compound; symmetry; case; theory; remark; result
Sc2V2Ge2N; #139; -; HISS; doubtful: the cells may be in different spin or electronic states, so their differences needn't come from the stated change; density of electronic states g(E) within roughly 0.4 eV on either side of the Fermi level 0.450 states/eV per atom
GdFe2B2; #139; Va(Fe)[0], cell size N_atoms = 25; optPBE-vdW; -; "density of electronic states g(E) within roughly 0.4 eV on either side of the Fermi level 0.814 states/eV per atom; spin polarization near the Fermi level -18.95 %; total spin moment m_s of the cell 37.64 μ_B; largest local spin magnetic moment μ_spin 6.780 μ_B"
Sr3PtSn3; P-1; La substituting for Sr (15-fold site), 1 in 12; HSE06; doubtful: the average over energy may be far from the value at the Fermi level itself, and can even change the other way; density of electronic states g(E) within roughly 0.4 eV on either side of the Fermi level 0.321 states/eV per atom
HfCoSi; #129; Si(i)[0], cell size N_atoms = 24; HSE06; -; density of electronic states g(E) within roughly 0.4 eV on either side of the Fermi level 0.356 states/eV per atom
Zr5C4N; #12; Va(C)[0] (site 2 of 2), cell size N_atoms = 30; PBEsol; doubtful: it relaxed to a cell whose proportions differ from the given one's by over 8%; density of electronic states g(E) within roughly 0.4 eV on either side of the Fermi level 0.230 states/eV per atom
Tl2CuNiF6; P4/mmm; -; r2SCAN+rVV10; not the ground state; "density of electronic states g(E) within roughly 0.4 eV on either side of the Fermi level 0.154 states/eV per atom; spin polarization near the Fermi level -95.91 %; largest local spin magnetic moment μ_spin 1.781 μ_B"
Ga5N4As; R3m; neutral O interstitial, 30-atom cell; r2SCAN; -; density of electronic states g(E) within roughly 0.4 eV on either side of the Fermi level 0.041 states/eV per atom
BaLaTi2O6; #123; Va(Ti)[0], cell size N_atoms = 30; r2SCAN; -; density of electronic states g(E) within roughly 0.4 eV on either side of the Fermi level 0.430 states/eV per atom